DFT results

[PET-OMat-S (machine-learned potential)] MgZn3S2Se2 (space group Fmm2), on the lattice of MgCd3S2Se2 (remark: without LO-TO splitting): highest optical phonon frequency at Γ = 234 cm^-1
[hybrid DFT (HSE06)] VPd3Au2 (space group Cmmm) (remark: not the ground state; doubtful; without LO-TO splitting): highest optical phonon frequency at Γ = 198 cm^-1
[MACE-MPA-0 (machine-learned potential)] Ru2Pt3Ag (space group P4/mmm) (remark: without LO-TO splitting): highest optical phonon frequency at Γ = 180 cm^-1
[PET-OMat-S (machine-learned potential)] TaMo5 (space group Cmmm), at 15 GPa (remark: without LO-TO splitting): highest optical phonon frequency at Γ = 280 cm^-1
[DFT-PBEsol] V3C2N (space group Immm), +1.5% biaxial strain in the (001) plane, other dimensions held (remark: without LO-TO splitting): highest optical phonon frequency at Γ = 677 cm^-1
[optB88-vdW] Ca2BiI (space group R-3m) (remark: without LO-TO splitting): highest optical phonon frequency at Γ = 200 cm^-1
[DFT-PBEsol] HfWPt4 (space group Pmmm) (remark: without LO-TO splitting): highest optical phonon frequency at Γ = 182 cm^-1
[r2SCAN+D3(BJ)] ordered Hf0.5Ti0.5Se2 (space group P2/m), +2% biaxial strain in the (100) plane, other dimensions held (remark: without LO-TO splitting): highest optical phonon frequency at Γ = 263 cm^-1
[DFT-PBEsol] V5Mo2 (space group I4/mmm), at 5 GPa (remark: without LO-TO splitting): highest optical phonon frequency at Γ = 306 cm^-1
[SevenNet-l3i5+D3(BJ) (machine-learned potential)] LaHBrI (space group R3m), at 2 GPa (remark: without LO-TO splitting): highest optical phonon frequency at Γ = 1087 cm^-1
[DFT (r2SCAN)] Rb2HfF4Cl2 (space group C2/m) (remark: without LO-TO splitting): highest optical phonon frequency at Γ = 570 cm^-1
[DFT-PBEsol] Cd3Hg3Se5Te (space group P3m1), -1% biaxial strain in the (10-10) plane (remark: without LO-TO splitting): highest optical phonon frequency at Γ = 189 cm^-1
[vdW-DF3-opt2] Cs2AuBr (space group Fm-3m) (remark: without LO-TO splitting): highest optical phonon frequency at Γ = 77 cm^-1
[DFT-PBEsol] Li7O2I3 (space group I4/mmm) (remark: without LO-TO splitting): highest optical phonon frequency at Γ = 582 cm^-1
[PET-OMat-S (machine-learned potential)] NaTlBa2Br6 (space group R3) (remark: without LO-TO splitting): highest optical phonon frequency at Γ = 124 cm^-1
[SevenNet-l3i5+D3(BJ) (machine-learned potential)] Pb2HfTiO6 (space group Imm2), at 8 GPa (remark: without LO-TO splitting): highest optical phonon frequency at Γ = 830 cm^-1
[PET-OMat-S (machine-learned potential)] Ta5Mo3 (space group Pmm2) (remark: without LO-TO splitting): highest optical phonon frequency at Γ = 231 cm^-1
[DFT (r2SCAN)] Co4Si (space group I4/m), -0.5% uniaxial strain along [001] (remark: without LO-TO splitting): highest optical phonon frequency at Γ = 328 cm^-1
[DFT-PBEsol] Na2PbZnF6 (space group Fm-3m) (remark: without LO-TO splitting): highest optical phonon frequency at Γ = 506 cm^-1
[DFT-PBEsol] CsAcSe2 (space group P63/mmc) (remark: without LO-TO splitting): highest optical phonon frequency at Γ = 164 cm^-1
[Stillinger-Weber (force field)] Hg2Zn4S3Se3 (space group P3m1), -1% uniaxial strain along [0001] (remark: without LO-TO splitting): highest optical phonon frequency at Γ = 451 cm^-1
[DFT (r2SCAN)] Pd2AgAl (space group P4/mmm) (remark: without LO-TO splitting): highest optical phonon frequency at Γ = 328 cm^-1
[MACE-MPA-0+D3(BJ) (machine-learned potential)] Bi4Se3 (space group R-3m) (remark: without LO-TO splitting): highest optical phonon frequency at Γ = 174 cm^-1
[PET-OMAD-S (machine-learned potential)] ordered In0.5Ga0.5N (space group P3m1), -2% uniaxial strain along [0001] (remark: without LO-TO splitting): highest optical phonon frequency at Γ = 651 cm^-1